| crystal | symmetry | system | theory | lowest optical phonon at the zone centre (negative if imaginary) [cm⁻¹] |
|---|---|---|---|---|
| Ag$_2$Ga$_2$GeO$_6$ | C2/m | at 3 GPa | DFT-r2SCAN | 59.62 |